Simulation summary

Q: What does r²SCAN give for Y_{Pd}^× (site 4 of 4) in Y-Ta-Pd compound Y2TaPd9 (#123) (24-site supercell)?
A: The density of states within about 0.4 eV of the Fermi level is 0.389 states/eV per atom.